First-principles data

Compound & Space group & Case & Functional & Remark & Result \\
\hline
amorphous InGaZnO4 of low density (5.24 g/cm³) & - & Ga atom (bonded to 4 O at 1.79 to 1.90 Å) (the higher in coupling of 2 such), defect-free, quenched sample 3 & r2SCAN with semicore states & such values missed their lab check; a learned potential made the glass & nuclear quadrupole coupling constant C_Q of ⁷¹Ga 16.1 MHz \\
hydroxylated α-cristobalite SiO$_2$(101) (single silanols, 4.9 OH/nm²) & - & surface O atom (bonded to Si, and to Si of the adsorbate; 0.3 Å below the adsorbate-free surface's top heavy atom) beside the adsorbed product of the step O-H* + SiMe3Cl → O-SiMe3* + HCl, θ = 0.61 nm⁻² & r2SCAN on r2SCAN+rVV10 geometries & the product may have lower forms & Bader charge on O in the ground state -1.64 e; final-state Bader charge of O, including the core-hole charge -0.92 e \\
Ru (ruthenium) & P6$_3$/mmc & freestanding (0001) thin film (t = 2.35 nm), at 300 K, for charge transport in the [11$\bar{2}$0] direction in a slab of 11 atomic planes & RPBE on rescaled r2SCAN geometries & not checked against measurements & width-normalized ballistic conductance at ΔE$_F$ = -0.2 eV 44.0 G₀/nm; width-normalized ballistic conductance at ΔE$_F$ = -0.1 eV 43.9 G₀/nm; width-normalized ballistic conductance at ΔE$_F$ = +0.1 eV 48.6 G₀/nm; width-normalized ballistic conductance at ΔE$_F$ = +0.2 eV 48.6 G₀/nm \\
hydroxylated monoclinic HfO$_2$($\bar{1}$11) surface (2.3 terminal OH/nm², 2.3 bridging OH/nm²) & - & F atom (bonded to H, and to Hf of the surface; donating an H bond to O) of intact adsorbed HF, θ = 0.76 nm⁻² & PBEsol ΔSCF on r2SCAN+rVV10 geometries & not checked against measurements; at best metastable, as a reacted form is lower & F 1s core-level shift (CLS) from the line of F bound to H in gas-phase HF -2.71 eV \\